## α-cristobalite SiO₂(101) with OSiMe3 and OH coverages of 2.4 and 2.4 nm⁻², Si atom (in SiH2; bonded to 2 H, and to C and Si of the surface) of reacted SiH2 (turned into CH5Si (with CH3 from the slab, on Si)), adsorbed at a surface density of 0.61 × 10¹⁴ per cm²
r2SCAN+rVV10 results
remark: one of several forms of this termination; other products may be lower
Si-H bond distance: 1.49 Å
Si–C bond length to the surface: 1.88 Å
silicon–silicon bond length to the surface: 2.36 Å
perpendicular height above the outermost heavy atom of the adsorbate-free substrate: -1.0 Å